Computed values

One He atom in densified a-SiO₂ (at one cell's bottleneck, in a ring of 10 Si and 10 O atoms, centred 1.9 Å from the nearest atom of the undisturbed glass, closest contact He to O 2.16 Å, at the transition state) was studied in r²SCAN+rVV10 (remark: the glass is a bond-switching model), where its He Bader charge equals -0.02 e, its maximum atomic displacement of the glass equals 0.26 Å and its strain energy of the glass network equals 0.14 eV.
Within B2GP-PLYP-D3(BJ)//ωB97X-D3(BJ), the gas-phase dissociation Ga(NCO)2 → Ga(NCO) + NCO (remark: not checked against measurements) is found to have a bond strength (BDE, 0 K) of 2.18 eV.
the gas-phase ion-pair formation e⁻ + WO2F → WO2⁺ + F⁻ + e⁻ was studied in B2GP-PLYP-D3(BJ)//ωB97X-D3(BJ) (remark: not checked against measurements), where its 0 K thermochemical threshold energy equals 11.46 eV.
Within r²SCAN+rVV10, Ca-Ti codoped zincblende GaN with 25% and 25% of the cations replaced, respectively (stress-free, one quasi-random Ga24Ca12Ti12N48 cell) is found to have an effective coordination number of N of 3.4 and a mean bond length of nitrogen atoms of 1.975 Å.
Within transition-state theory on r²SCAN+rVV10, the reaction Mo(cht)(CO)2* + H2 → Mo(cht)(CO)2(H2) (which leaves the surface) on amorphous Al2O3 with 7.2 OH per nm², carrying the product of Mo(cht)(CO)3 → Mo(cht)(CO)2* + CO (1.11 nm² cell, gas at 10 Pa) (remark: not checked against measurements; one patch of a glass that a learned potential made; the slab has a lower form) is found to have a log10(k_des/s⁻¹) of the gaseous product at 250 °C of 9.1 and a lg of the reactive collision probability at the surface at 250 °C of -10.0.
Within ωB97M-V//ωB97X-D3(BJ), the vapor-phase conversion of IrF₆ to Ir(N(CH₃)₂)F₅ by protonolysis with HN(CH₃)₂ (byproduct HF) (remark: this method missed its lab check on activation energies; spin-contaminated; strong spin-orbit coupling is left out) is found to have an enthalpy of the doublet transition state relative to the separated reactants at 298 K of -4.6 kJ/mol.
Within ωB97M-V//r²SCAN+rVV10, HfCl4 adsorbed on a full inhibitor layer of aniline (bound by aniline + OH* → C6H6N* + H2O; 4.2 per nm²), less one molecule per cell, on amorphous HfO₂ with 6.7 OH/nm² (1.19 nm² cell) (remark: not checked against measurements; it binds more strongly between the inhibitors; one patch of a glass that a learned potential made) is found to have a non-dissociative adsorption energy (negative if bound) of -1.04 eV.
A Zr atom (in C6H17N2OZr; bonded to 2 N and O, and to 2 O of the surface) of the adsorbed product of the step O-Zr(NEtMe)3* + H2O → O-Zr(NEtMe)2(OH)* + HNEtMe (earlier: Zr(NEtMe)4 binds at O-H and loses NEtMe as HNEtMe) on amorphous InGaZnO₄ with 6.9 OH groups/nm² (coverage 0.86 per nm²) was studied in r²SCAN ΔSCF on r²SCAN+rVV10 geometries (remark: its lab check passed, but had no case like this; one small patch, and a learned potential made the glass; the surface is metastable, as it has a lower form; its calibration, in a metal, may not carry over; the product may have lower forms; less sure for a transition metal in a compound), where its Zr 3d5/2 binding energy (referenced to the vacuum level of the adsorbate-free surface, calibrated to one measured line) equals 185.78 eV.
substrate-free 1L 2H-WS₂ with one Li adatom was studied in HSE (remark: depends on the cell's size; not checked against measurements), where its binding energy of the free neutral atom to the sheet (positive if bound) equals 1.31 eV.
A Si antisite on the C site paired with interstitial C in 4H-SiC (4H polytype, charge 0, C1 symmetry) was studied in RPBE at r²SCAN's lattice, where its length of the defect's C-C bond equals 1.479 Å.
ScRe2O6 (P21/c) (r2SCAN structure, axes b < c < a) was studied in PBEsol + Boltzmann transport with a constant mean free path (remark: not checked against measurements), where its orbital MR (B ⊥ I, Bλ = 100 T nm, three-axis average) equals 1.5 %, its orbital MR (B ⊥ I, Bλ = 1000 T nm, three-axis average) equals 53 %, its orbital contribution to the longitudinal magnetoresistance at Bλ = 100 T nm, averaged over x, y and z equals 0.84 % and its orbital contribution to the longitudinal magnetoresistance at Bλ = 1000 T nm, averaged over x, y and z equals 22 %.
Within r²SCAN-D4//ωB97X-D3(BJ), the gas-phase dissociation Rh(hfac)(C2H4)2 → Rh(C2H4)2 + hfac (hfac: hexafluoroacetylacetonato) (remark: not checked against measurements) is found to have a bond strength (BDE, 0 K) of 4.27 eV.
Within r²SCAN, Ga replacing Al at the I2 fault, (0001) plane, in AlN (P6₃mc, hexagonal) (charge 0) (remark: not checked against measurements) is found to have a segregation energy at the site closest to the fault plane (negative = bound) of -0.079 eV and a change in fault energy per 1% of sites, estimated for a dilute random solid solution of -2.2 mJ/m².
Within optB88-vdW//rev-vdW-DF2, the fragmentation of adsorbed Al(C₂H₅)₂(CH₃) into Al(C₂H₅)₂ and CH₃ adspecies on Al-terminated Al₃Ta(110) (remark: this method puts whole depositions too far uphill) is found to have a surface reaction energy ΔE, each adsorbate in its own cell of 0.13 eV.
a shorted capacitor of tetragonal (P42/nmc) ZrO2 (100) between Mo(110) electrodes (8 cation planes thick, clamped to the polar phase's lattice, pseudocubic indices, fourfold axis in the plane along the polar phase's long axis, bcc Mo strained to fit the film, abrupt single-domain model, at the narrower of its two interfaces) was studied in r²SCAN+rVV10 (remark: not checked against measurements), where its d(outermost film cations–first electrode plane) equals 2.65 Å, its rumpling of the electrode's first atomic plane equals 0.28 Å, its area-normalized Bader charge of the adjacent half-electrode equals 2.13 e/nm², its mean Bader charge on the outermost oxygen atoms of the film equals -1.26 e and its height of the film's outermost O atom relative to its last cation plane equals 1.30 Å.
Within RPBE, interstitial B in Ni (Fm-3m) (in the lowest form on its migration path) (remark: this method missed its lab check) is found to have a defect relaxation volume of 8.5 Å3.
Within r²SCAN+rVV10, atomic N adsorbed on Ge(100)-(2×1), with one OH and one H on each dimer, and every OH on the same side of the row (coverage 0.78 per nm², reacted: NH (with H from the surface, on Ge)) (remark: not checked against measurements; other products may be lower) is found to have an energy of reactive adsorption from the gas phase, negative for exothermic adsorption of -3.88 eV.
gaseous GaMe2(NEtMe) was studied in PBE0-D3(BJ), where its Ga-C bond length (central atom to ligand) equals 1.956 Å, its Ga-N bond length (central atom to ligand) equals 1.825 Å, its intrinsic atomic orbital (IAO) charge of the central Ga atom equals 0.89 e and its net atomic charge of the central gallium atom by Bader partitioning equals 1.40 e.
Within harmonic transition-state theory on rev-vdW-DF2, the reaction Ru(dmbd)(CO)3* → Ru(dmbd)(CO)2* + CO* on Ru(0001) precovered with 10.1 H per nm² (1.59 nm² cell, dmbd: 2,3-dimethylbutadiene) (remark: this method missed its lab check on clean surfaces' barriers; the search may have missed a lower arrangement of the layer; may be too fast, as any rise to the separated fragments isn't counted) is found to have a log10 k_fwd (s⁻¹) at 200 °C of 11.1, a log10 k_fwd (s⁻¹) at 300 °C of 11.5, a log10 k_fwd (s⁻¹) at 400 °C of 11.8 and a log₁₀ of the reaction probability per gas-surface collision at 300 °C, without blocking by the layer of 0.0.
Within r²SCAN+rVV10, wurtzite AlN co-doped with Ca (4.17% of cation sites) and Sn (4.17% of cation sites) (stress-free, one quasi-random Al44Ca2Sn2N48 cell) is found to have a clamped static relative permittivity perpendicular to the c axis of 8.12 and a static k value along c at fixed strain of 9.72.
a short-circuited metal-ferroelectric-metal capacitor with (001)-oriented Pca21 Hf₀.₅Zr₀.₅O₂ and RhAl(110) electrodes (8 cation planes thick, ordered alloy, CsCl-type RhAl strained to fit the film, abrupt single-domain model, polarization counted from cubic fluorite, polarized from bottom to top, with one O moved from the film's outermost layer into the electrode at the bottom interface, one per 79 Å², neutral cell) was studied in PBEsol with a finer k-mesh on r²SCAN+rVV10 geometries (remark: not checked against measurements; an electrode reconstructed; an unfinished lab check has two electrodes in the wrong order), where its energy change on moving that oxygen atom into the electrode equals 1.38 eV.
Within r²SCAN, SrBi₃ (Pm3̄m, cubic) (r2SCAN structure) (remark: without dispersion, so weakly bound layers or chains may lie too far apart) is found to have a mean Fermi velocity vF of 11.4 ×10⁵ m/s.
the gas-phase DEA reaction HSO₂ + e⁻ → S(O)H + O⁻ was studied in B2GP-PLYP-D3(BJ)//ωB97X-D3(BJ) (remark: not checked against measurements), where its 0 K thermochemical threshold energy equals 2.37 eV.
the substitution step from [B(OH)₃] + H₂O₂ to [B(HO₂)(OH)₂] + H₂O in water (ligand, in any protonation state: peroxide) was studied in r²SCAN-D4/SMD//B3LYP-D4 with no outer waters (remark: not checked against measurements, and ωB97M-V/SMD's mean absolute error on binding constants is 8.1 log units), where its logarithmic equilibrium constant log K at 25 °C equals -1.9.